DFT results

barium copper oxide Ba2Cu3O6 in P2/m by r²SCAN → hole effective mass at 10° from the c axis 1.8 mₑ, hole effective mass mh* at 10° from the (100) normal 6.5 mₑ
cesium thallium fluoride Cs2TlF5 in C2/m by r²SCAN → splitting of the top two valence bands 0.00 eV